Lu3O3S3Y (Pm)
functional: RPBE
remark: doubtful: it includes the strain energy of another functional's geometry
mixing enthalpy with respect to Pm Y4O3S3 and Pm Lu4O3S3: -3.203 meV atom⁻¹